HSE06 on r2SCAN geometries predicts that a Ga atom (bonded to 4 O; 3.50 Å from the defect) at an O vacancy holding two H (charge +2; as one H on metal and a hydroxyl; the missing O was bonded to 2 In and 1 Ga; nearest metals Ga at 1.8 Å, In at 2.1 Å, In at 3.0 Å, Ga at 3.7 Å and Ga at 3.7 Å) in amorphous InGaZnO4 (remark: such values missed their lab check; a learned potential made the glass) has a ⁷¹Ga QCC (C_Q) of -11.1 MHz.